Computed values

amorphous InGaZnO4 (cooled at 3 K/ps), O atom (bonded to 2 In, 1 Ga and 1 Zn; 3.07 Å from the defect) at an O vacancy holding one H (charge -1; as H on metal; the missing O was bonded to 2 In, 1 Ga and 1 Zn; nearest metals In at 1.3 Å, In at 2.1 Å, Ga at 2.3 Å, Zn at 2.7 Å and Ga at 3.4 Å); r2SCAN (remark: such values missed their lab check; a learned potential made the glass; metals trap two of the electrons, and in HSE06 such forms are almost never as stable as charge +1); quadrupole coupling C_Q of ¹⁷O: -2.94 MHz; field-gradient asymmetry η: 0.84
amorphous SiO2 with 4.1 OH per nm², etch step (*O)SiF3 + HF(g) → *OH + SiF4(g) (HF breaking the last Si-O back bond; once the site has reacted with 1 HF), at a site where one Si atom starts bonded to F at 1.56, F at 1.57, F at 1.57, O at 1.59 Å, 1.45 nm² cell; ωB97M-V//r²SCAN+rVV10 (remark: not checked against measurements; one patch of a glass that a learned potential made; one site of one small amorphous model; the surface is metastable, as it has a lower form); adsorption energy before reaction (negative if bound): -0.68 eV; reaction energy (from the separated reactants to the separated products): 0.00 eV; reaction energy (from the separated reactants to the separated products, at the best site found): -0.12 eV; reaction energy (from the separated reactants to the adsorbed products, before desorption): -0.37 eV; desorption energy of the gaseous product: 0.37 eV